## ZnMgAl₄O₈ [F4̄3m]
r2SCAN+D3(BJ) results
remark: doubtful: it includes the strain energy of another functional's geometry
energy of mixing from Al2ZnO4 and Al2MgO4 in the Fd-3m structure: -1.527 meV/atom